Computed values

Task: estimate the WC result for Cl_O in rhombohedral perovskite potassium niobate (Cl doping level: 4.76%).
Answer: theoretical largest gap near E_F 1.456 eV and theoretical ε(lowest unoccupied) − ε(highest occupied) 0.000 eV

Task: estimate the PET-MAD-S 1.6 (machine-learned potential) result for Ge_V^{0} in VWGe2Si2 in #38 (36-atom cell, μ_i = μ_i(pure element)).
Answer: formation energy 3.80 eV

Task: estimate the PBEsol result for orthorhombic magnesium silicon nitride(100) surface (film 10.6 angstroms in thickness).
Answer: ionization potential 4.84 eV

Task: estimate the PBEsol result for Nb2MoSi6(001) surface in #21 (film 13.1 angstroms in thickness).
Answer: average DOS within approximately ±0.2 eV of the Fermi level 0.586 states/eV per atom

Task: estimate the BLYP result for zinc-blende indium nitride(110) surface (film 3.5 angstroms in thickness).
Answer: surface energy per unit area 0.87 J m-2

Task: estimate the WC result for NiAs-type PtSb.
Answer: average DOS within approximately ±0.2 eV of the Fermi level 0.491 states/eV per atom

Q: What does SevenNet-0 (machine-learned potential) give for ZrGeSi2N4O2 in #1?
A: The Voigt–Reuss–Hill shear modulus is 42.98 GPa, the Hill-averaged Young's modulus is 112.1 GPa, the largest normal-mode wavenumber at the simulation cell's Brillouin-zone center is 936.9 cm-1, the enthalpy of mixing ΔH_mix from the Cm end members GeSiN2O and ZrSiN2O is 28.90 meV per atom, the Voigt-Reuss-Hill Poisson ratio ν_VRH is 0.304 and the isotropic aggregate V_P is 6.455 km s⁻¹.

Task: estimate the HSE06@PBE result for ZnGeBr6 in #146.
Answer: theoretical E_gap 2.34 eV